Computed values

Ba2ScSbO6 (space group Fm-3m) was studied in r2SCAN meta-GGA (remark: without LO-TO splitting), where its highest optical phonon frequency at Γ equals 756 cm^-1.

Ga1 O1 (space group #44) (+0.5% uniaxial strain parallel to [010]) was studied in GGA-PBEsol, where its lowest optical-branch frequency at the BZ center (negative for an imaginary mode) equals 134.6 cm^-1, its mean clamped-ion dielectric constant equals 4.576 and its mean long-wavelength refractive index equals 2.139.